{"compound": "amorphous phase of InGaZnO4", "system": "reaction In-O + HBr → In-Br + H-O of one molecule with one In-O bond, a single bond of length 2.09 Å selected for low TS energy, target In bound to 5 O, departing O bound to 1 Zn plus 2 In at 93° and 132° from the bond", "method": "PBE0-D3(BJ) on r2SCAN+rVV10 geometries", "remark": "a learned potential made the glass", "calculated gap of the cell at Γ (before the molecule comes) [eV]": 3.42}
{"compound": "amorphous In-Zn mixed oxide with a molar In-to-Zn ratio of 2:1", "system": "O atom (bonded to 2 In and 2 Zn; 2.73 Å from the defect) at an O vacancy holding one H (charge +1; as H on metal; the missing O was bonded to 2 In and 1 Zn; nearest metals Zn at 1.8 Å, In at 2.1 Å, In at 2.6 Å, In at 3.7 Å and Zn at 3.8 Å)", "method": "LAK on r2SCAN geometries", "remark": "such values missed their lab check; a learned potential made the glass; includes a lasting rearrangement of the glass", "quadrupole coupling C_Q of ¹⁷O [MHz]": 1.34}
{"compound": "bromine-passivated Ge(100)-2×1 surface with one bromine atom on each dimer atom", "system": "etch step (*Ge)2(*GeBr)GeBr + MeOH(g) → (*Ge)2(*GeBr)Ge(OCH3) + HBr(g) (MeOH replacing Br), 1.28 nm² supercell", "method": "r2SCAN+rVV10", "length of the new Ge-O bond in the product [Å]": 1.77}
{"compound": "hydroxylated (-111) surface of monoclinic ZrO2 with 4.5 bridging OH groups per nm²", "system": "O atom (bonded to C and Si) of intact adsorbed Si(OEt)4, adsorption density 0.75 nm⁻²", "method": "r2SCAN on r2SCAN+rVV10 geometries", "remark": "a bond of the surface opens", "Bader charge of O (ground state) [e]": -1.38, "Bader charge of O (with the core hole, counting its charge) [e]": -0.79, "adsorbate's gain of Bader electrons with the core hole (which overstates the charge transfer)": 0.14}